DFT results

With transition-state theory on ωB97M-V//r2SCAN+rVV10, we obtain for the reaction C4H7O2* + H* → nPrCOOH at a full inhibitor layer of butanoic acid (bound by nPrCOOH + NH2* → C4H7O2* + NH3; 4.3 per nm²) on amorphous Si3N4 with 4.3 NH2 and 4.3 NH per 100 Å² of surface (cell footprint 1.16 nm²) (remark: r2SCAN+rVV10 missed its lab check on layers' densities and losses; a higher saddle may lie on the way; its edge-sharing tetrahedra may be unusually reactive; one patch of a glass that a learned potential made; the slab has a lower form; with estimated vibrations) a 250 °C rate constant in the forward direction, as log10(k/s⁻¹) of -13.1.
Calculations on the reaction C5H13O2Si* + H* → C3H8 + C2H6O2Si* at a full inhibitor layer of trimethoxy(propyl)silane (bound by Si(nPr)(OMe)3 + H* → SiC5H13O2* + CH4O; 2.5 per nm²) on amorphous HfO2 film surface with an areal OH density of 6.7/nm² (cell footprint 1.19 nm²) with transition-state theory on ωB97M-V//r2SCAN+rVV10 (remark: r2SCAN+rVV10 missed its lab check on layers' densities and losses; one patch of a glass that a learned potential made; with estimated vibrations) yield a 250 °C rate constant in the forward direction, as log10(k/s⁻¹) of -8.2.
With transition-state theory on rev-vdW-DF2//r2SCAN+rVV10, we obtain for the reaction C2H2N3* + H* → triazole at a full inhibitor layer of 1,2,4-triazole (bound by triazole + OH* → C2H2N3* + H2O; 2.7 per nm²) on amorphous Al2O3 film surface with an areal OH density of 7.2/nm² (cell footprint 1.11 nm²) (remark: r2SCAN+rVV10 missed its lab check on layers' densities and losses; one patch of a glass that a learned potential made; the slab has a lower form; with estimated vibrations) a 250 °C rate constant in the forward direction, as log10(k/s⁻¹) of -7.4.
With transition-state theory on optB88-vdW//r2SCAN+rVV10, we obtain for the reaction 2 CH3SO3* → C2H6SO3* + SO3* at a full inhibitor layer of methanesulfonic acid (bound by MeSO3H → CH3SO3* + ½ H2; 5.4 per nm²) on clean (111) surface of copper (cell footprint 1.48 nm²) (remark: r2SCAN+rVV10 missed its lab check on layers' densities and losses; with estimated vibrations) a 250 °C rate constant in the forward direction, as log10(k/s⁻¹) of -3.2.
With transition-state theory on optB88-vdW//r2SCAN+rVV10, we obtain for the reaction C4H10N* → C4H8 + NH2* at a full inhibitor layer of butylamine (bound by BuNH2 → C4H10N* + ½ H2; 5.9 per nm²) on clean (110) surface of molybdenum (cell footprint 1.54 nm²) (remark: r2SCAN+rVV10 missed its lab check on layers' densities and losses; a lower path may exist; with estimated vibrations) a 250 °C rate constant in the forward direction, as log10(k/s⁻¹) of -0.4.
Calculations on the reaction CHO2* → CHO* + O* at a full inhibitor layer of HCOOH (bound by HCOOH → CHO2* + ½ H2; 5.6 per nm²) on bare TiN(100) (1.78 nm² cell) with transition-state theory on optB88-vdW//r2SCAN+rVV10 (remark: r2SCAN+rVV10 missed its lab check on layers' densities and losses; with estimated vibrations) yield a 250 °C rate constant in the forward direction, as log10(k/s⁻¹) of -8.8.
Calculations on the reaction C4H10N* → C4H8 + NH2* at a full inhibitor layer of butylamine (bound by BuNH2 → C4H10N* + ½ H2; 6.1 per nm²) on clean (110) surface of tungsten (cell footprint 1.48 nm²) with transition-state theory on optB88-vdW//r2SCAN+rVV10 (remark: r2SCAN+rVV10 missed its lab check on layers' densities and losses; with estimated vibrations) yield a 250 °C rate constant in the forward direction, as log10(k/s⁻¹) of -5.2.